{"compound": "gaseous AsOBr2", "system": "name: dibromooxoarsenic", "method": "binary-encounter-Bethe (BEB) theory on G0W0 levels//ωB97X-D3(BJ)", "remark": "not checked against measurements", "Maxwellian electron-impact ionization rate coefficient at T_e = 2 eV [m³/s]": 3.1e-16, "Maxwellian electron-impact ionization rate coefficient at T_e = 3 eV [m³/s]": 2.8e-15, "Maxwellian electron-impact ionization rate coefficient at T_e = 5 eV [m³/s]": 1.9e-14, "Maxwellian electron-impact ionization rate coefficient at T_e = 10 eV [m³/s]": 9.7e-14}
{"compound": "gaseous CoCp2", "system": "name: bis(cyclopentadienyl)cobalt", "method": "binary-encounter-Bethe (BEB) theory on G0W0 levels//ωB97X-D3(BJ)", "remark": "not checked against measurements; a ground state's spin is unsure", "Maxwellian electron-impact ionization rate coefficient at T_e = 2 eV [m³/s]": 1.7e-15, "Maxwellian electron-impact ionization rate coefficient at T_e = 3 eV [m³/s]": 9.3e-15, "Maxwellian electron-impact ionization rate coefficient at T_e = 5 eV [m³/s]": 4.7e-14, "Maxwellian electron-impact ionization rate coefficient at T_e = 10 eV [m³/s]": 2.1e-13}
{"compound": "gaseous SeOBr2", "system": "name: dibromooxoselenium", "method": "binary-encounter-Bethe (BEB) theory on G0W0 levels//ωB97X-D3(BJ)", "remark": "not checked against measurements", "Maxwellian electron-impact ionization rate coefficient at T_e = 2 eV [m³/s]": 3.4e-16, "Maxwellian electron-impact ionization rate coefficient at T_e = 3 eV [m³/s]": 3e-15, "Maxwellian electron-impact ionization rate coefficient at T_e = 5 eV [m³/s]": 2e-14, "Maxwellian electron-impact ionization rate coefficient at T_e = 10 eV [m³/s]": 1e-13}
{"compound": "gaseous HfF4(NCMe)", "system": "name: (acetonitrile)tetrafluorohafnium", "method": "binary-encounter-Bethe (BEB) theory on G0W0 levels//ωB97X-D3(BJ)", "remark": "not checked against measurements", "Maxwellian electron-impact ionization rate coefficient at T_e = 2 eV [m³/s]": 6.1e-17, "Maxwellian electron-impact ionization rate coefficient at T_e = 3 eV [m³/s]": 9.3e-16, "Maxwellian electron-impact ionization rate coefficient at T_e = 5 eV [m³/s]": 9.6e-15, "Maxwellian electron-impact ionization rate coefficient at T_e = 10 eV [m³/s]": 6.9e-14}
{"compound": "gaseous TiI", "system": "name: titanium monoiodide", "method": "binary-encounter-Bethe (BEB) theory on G0W0 levels//ωB97X-D3(BJ)", "remark": "not checked against measurements", "Maxwellian electron-impact ionization rate coefficient at T_e = 2 eV [m³/s]": 1.3e-15, "Maxwellian electron-impact ionization rate coefficient at T_e = 3 eV [m³/s]": 7.2e-15, "Maxwellian electron-impact ionization rate coefficient at T_e = 5 eV [m³/s]": 3.2e-14, "Maxwellian electron-impact ionization rate coefficient at T_e = 10 eV [m³/s]": 1.1e-13}
{"compound": "gaseous RuH2(PF3)3", "system": "name: dihydridotris(trifluorophosphine)ruthenium", "method": "binary-encounter-Bethe (BEB) theory on G0W0 levels//ωB97X-D3(BJ)", "remark": "not checked against measurements", "Maxwellian electron-impact ionization rate coefficient at T_e = 2 eV [m³/s]": 3.5e-16, "Maxwellian electron-impact ionization rate coefficient at T_e = 3 eV [m³/s]": 3e-15, "Maxwellian electron-impact ionization rate coefficient at T_e = 5 eV [m³/s]": 2.2e-14, "Maxwellian electron-impact ionization rate coefficient at T_e = 10 eV [m³/s]": 1.3e-13}
{"compound": "gaseous Ni(C2Me2)(CO)3", "system": "name: (2-butyne)tricarbonylnickel", "method": "binary-encounter-Bethe (BEB) theory on G0W0 levels//ωB97X-D3(BJ)", "remark": "not checked against measurements", "Maxwellian electron-impact ionization rate coefficient at T_e = 2 eV [m³/s]": 7.7e-16, "Maxwellian electron-impact ionization rate coefficient at T_e = 3 eV [m³/s]": 4.7e-15, "Maxwellian electron-impact ionization rate coefficient at T_e = 5 eV [m³/s]": 2.7e-14, "Maxwellian electron-impact ionization rate coefficient at T_e = 10 eV [m³/s]": 1.4e-13}
{"compound": "gaseous In(MeCp)Me2", "system": "name: dimethyl(methylcyclopentadienyl)indium", "method": "binary-encounter-Bethe (BEB) theory on G0W0 levels//ωB97X-D3(BJ)", "remark": "not checked against measurements", "Maxwellian electron-impact ionization rate coefficient at T_e = 2 eV [m³/s]": 1.3e-15, "Maxwellian electron-impact ionization rate coefficient at T_e = 3 eV [m³/s]": 8e-15, "Maxwellian electron-impact ionization rate coefficient at T_e = 5 eV [m³/s]": 4.4e-14, "Maxwellian electron-impact ionization rate coefficient at T_e = 10 eV [m³/s]": 2e-13}
{"compound": "gaseous CoCp(C4H6)", "system": "name: (butadiene)(cyclopentadienyl)cobalt", "method": "binary-encounter-Bethe (BEB) theory on G0W0 levels//ωB97X-D3(BJ)", "remark": "not checked against measurements", "Maxwellian electron-impact ionization rate coefficient at T_e = 2 eV [m³/s]": 1.2e-15, "Maxwellian electron-impact ionization rate coefficient at T_e = 3 eV [m³/s]": 7.5e-15, "Maxwellian electron-impact ionization rate coefficient at T_e = 5 eV [m³/s]": 4e-14, "Maxwellian electron-impact ionization rate coefficient at T_e = 10 eV [m³/s]": 1.9e-13}
{"compound": "gaseous Zr(allyl)Cl3", "system": "name: (allyl)trichlorozirconium", "method": "binary-encounter-Bethe (BEB) theory on G0W0 levels//ωB97X-D3(BJ)", "remark": "not checked against measurements", "Maxwellian electron-impact ionization rate coefficient at T_e = 2 eV [m³/s]": 5.3e-16, "Maxwellian electron-impact ionization rate coefficient at T_e = 3 eV [m³/s]": 4.6e-15, "Maxwellian electron-impact ionization rate coefficient at T_e = 5 eV [m³/s]": 3.1e-14, "Maxwellian electron-impact ionization rate coefficient at T_e = 10 eV [m³/s]": 1.6e-13}
{"compound": "gaseous RuH(PF3)", "system": "name: hydrido(trifluorophosphine)ruthenium", "method": "binary-encounter-Bethe (BEB) theory on G0W0 levels//ωB97X-D3(BJ)", "remark": "not checked against measurements", "Maxwellian electron-impact ionization rate coefficient at T_e = 2 eV [m³/s]": 7.1e-16, "Maxwellian electron-impact ionization rate coefficient at T_e = 3 eV [m³/s]": 4.3e-15, "Maxwellian electron-impact ionization rate coefficient at T_e = 5 eV [m³/s]": 2.2e-14, "Maxwellian electron-impact ionization rate coefficient at T_e = 10 eV [m³/s]": 1e-13}
{"compound": "gaseous Te(OH)(OtBu)", "system": "name: (tert-butoxo)(hydroxo)tellurium", "method": "binary-encounter-Bethe (BEB) theory on Hartree-Fock orbitals with an ωB97M-V threshold", "remark": "not checked against measurements", "Maxwellian electron-impact ionization rate coefficient at T_e = 2 eV [m³/s]": 6.8e-16, "Maxwellian electron-impact ionization rate coefficient at T_e = 3 eV [m³/s]": 4.3e-15, "Maxwellian electron-impact ionization rate coefficient at T_e = 5 eV [m³/s]": 2.5e-14, "Maxwellian electron-impact ionization rate coefficient at T_e = 10 eV [m³/s]": 1.2e-13}
{"compound": "gaseous SiF(NMe2)", "system": "name: (dimethylamido)fluorosilicon", "method": "binary-encounter-Bethe (BEB) theory on G0W0 levels//ωB97X-D3(BJ)", "remark": "not checked against measurements", "Maxwellian electron-impact ionization rate coefficient at T_e = 2 eV [m³/s]": 3.5e-16, "Maxwellian electron-impact ionization rate coefficient at T_e = 3 eV [m³/s]": 2.6e-15, "Maxwellian electron-impact ionization rate coefficient at T_e = 5 eV [m³/s]": 1.6e-14, "Maxwellian electron-impact ionization rate coefficient at T_e = 10 eV [m³/s]": 8.4e-14}
{"compound": "gaseous Ca(OH)", "system": "name: hydroxocalcium", "method": "binary-encounter-Bethe (BEB) theory on G0W0 levels//ωB97X-D3(BJ)", "remark": "not checked against measurements", "Maxwellian electron-impact ionization rate coefficient at T_e = 2 eV [m³/s]": 3e-15, "Maxwellian electron-impact ionization rate coefficient at T_e = 3 eV [m³/s]": 1e-14, "Maxwellian electron-impact ionization rate coefficient at T_e = 5 eV [m³/s]": 3.2e-14, "Maxwellian electron-impact ionization rate coefficient at T_e = 10 eV [m³/s]": 8.9e-14}
{"compound": "gaseous IrH(PF3)4", "system": "name: hydridotetrakis(trifluorophosphine)iridium", "method": "binary-encounter-Bethe (BEB) theory on G0W0 levels//ωB97X-D3(BJ)", "remark": "not checked against measurements", "Maxwellian electron-impact ionization rate coefficient at T_e = 2 eV [m³/s]": 4e-16, "Maxwellian electron-impact ionization rate coefficient at T_e = 3 eV [m³/s]": 3.3e-15, "Maxwellian electron-impact ionization rate coefficient at T_e = 5 eV [m³/s]": 2.4e-14, "Maxwellian electron-impact ionization rate coefficient at T_e = 10 eV [m³/s]": 1.5e-13}
{"compound": "gaseous YOBr", "system": "name: bromooxoyttrium", "method": "binary-encounter-Bethe (BEB) theory on G0W0 levels//ωB97X-D3(BJ)", "remark": "not checked against measurements", "Maxwellian electron-impact ionization rate coefficient at T_e = 2 eV [m³/s]": 6.2e-16, "Maxwellian electron-impact ionization rate coefficient at T_e = 3 eV [m³/s]": 4.4e-15, "Maxwellian electron-impact ionization rate coefficient at T_e = 5 eV [m³/s]": 2.3e-14, "Maxwellian electron-impact ionization rate coefficient at T_e = 10 eV [m³/s]": 1e-13}
{"compound": "gaseous SiCl3(OAc)", "system": "name: (acetato)trichlorosilane", "method": "binary-encounter-Bethe (BEB) theory on Hartree-Fock orbitals with an ωB97M-V threshold", "remark": "not checked against measurements", "Maxwellian electron-impact ionization rate coefficient at T_e = 2 eV [m³/s]": 1.6e-16}
{"compound": "gaseous SnMe3(OSiMe3)", "system": "name: trimethyl(trimethylsiloxo)tin", "method": "binary-encounter-Bethe (BEB) theory on G0W0 levels//ωB97X-D3(BJ)", "remark": "not checked against measurements", "Maxwellian electron-impact ionization rate coefficient at T_e = 2 eV [m³/s]": 6.1e-16, "Maxwellian electron-impact ionization rate coefficient at T_e = 3 eV [m³/s]": 5.4e-15, "Maxwellian electron-impact ionization rate coefficient at T_e = 5 eV [m³/s]": 3.7e-14, "Maxwellian electron-impact ionization rate coefficient at T_e = 10 eV [m³/s]": 2e-13}
{"compound": "gaseous Ta(iPr)F4", "system": "name: tetrafluoro(isopropyl)tantalum", "method": "binary-encounter-Bethe (BEB) theory on G0W0 levels//ωB97X-D3(BJ)", "remark": "not checked against measurements", "Maxwellian electron-impact ionization rate coefficient at T_e = 2 eV [m³/s]": 1.4e-16, "Maxwellian electron-impact ionization rate coefficient at T_e = 3 eV [m³/s]": 1.6e-15, "Maxwellian electron-impact ionization rate coefficient at T_e = 5 eV [m³/s]": 1.4e-14, "Maxwellian electron-impact ionization rate coefficient at T_e = 10 eV [m³/s]": 8.9e-14}
{"compound": "gaseous Mo(C6H6)", "system": "name: (benzene)molybdenum", "method": "binary-encounter-Bethe (BEB) theory on G0W0 levels//ωB97X-D3(BJ)", "remark": "not checked against measurements", "Maxwellian electron-impact ionization rate coefficient at T_e = 2 eV [m³/s]": 4.3e-15, "Maxwellian electron-impact ionization rate coefficient at T_e = 3 eV [m³/s]": 1.8e-14, "Maxwellian electron-impact ionization rate coefficient at T_e = 5 eV [m³/s]": 6.7e-14, "Maxwellian electron-impact ionization rate coefficient at T_e = 10 eV [m³/s]": 2.4e-13}
{"compound": "gaseous TiF2(NH2)", "system": "name: amidodifluorotitanium", "method": "binary-encounter-Bethe (BEB) theory on Hartree-Fock orbitals with an ωB97M-V threshold", "remark": "not checked against measurements", "Maxwellian electron-impact ionization rate coefficient at T_e = 2 eV [m³/s]": 1.3e-16, "Maxwellian electron-impact ionization rate coefficient at T_e = 3 eV [m³/s]": 9.8e-16, "Maxwellian electron-impact ionization rate coefficient at T_e = 5 eV [m³/s]": 6.7e-15}
{"compound": "gaseous SiMe2Cl", "system": "name: chlorodimethylsilicon", "method": "binary-encounter-Bethe (BEB) theory on G0W0 levels//ωB97X-D3(BJ)", "remark": "not checked against measurements", "Maxwellian electron-impact ionization rate coefficient at T_e = 2 eV [m³/s]": 4.4e-16, "Maxwellian electron-impact ionization rate coefficient at T_e = 3 eV [m³/s]": 3.2e-15, "Maxwellian electron-impact ionization rate coefficient at T_e = 5 eV [m³/s]": 2e-14, "Maxwellian electron-impact ionization rate coefficient at T_e = 10 eV [m³/s]": 9.9e-14}
{"compound": "gaseous MoCp(OH)2", "system": "name: (cyclopentadienyl)dihydroxomolybdenum", "method": "binary-encounter-Bethe (BEB) theory on G0W0 levels//ωB97X-D3(BJ)", "remark": "not checked against measurements; a ground state's spin is unsure", "Maxwellian electron-impact ionization rate coefficient at T_e = 2 eV [m³/s]": 1.8e-15, "Maxwellian electron-impact ionization rate coefficient at T_e = 3 eV [m³/s]": 9e-15, "Maxwellian electron-impact ionization rate coefficient at T_e = 5 eV [m³/s]": 4.2e-14, "Maxwellian electron-impact ionization rate coefficient at T_e = 10 eV [m³/s]": 1.8e-13}
{"compound": "gaseous InMe(NH2)2", "system": "name: diamido(methyl)indium", "method": "binary-encounter-Bethe (BEB) theory on G0W0 levels//ωB97X-D3(BJ)", "remark": "not checked against measurements", "Maxwellian electron-impact ionization rate coefficient at T_e = 2 eV [m³/s]": 5e-16, "Maxwellian electron-impact ionization rate coefficient at T_e = 3 eV [m³/s]": 3.5e-15, "Maxwellian electron-impact ionization rate coefficient at T_e = 5 eV [m³/s]": 2e-14, "Maxwellian electron-impact ionization rate coefficient at T_e = 10 eV [m³/s]": 9.8e-14}